formula	space group	theory	remark	avg. Fermi velocity v<sub>F</sub> [10⁵ m/s]
BaPtGe	P-6m2, no. 187	WC	doubtful	3.512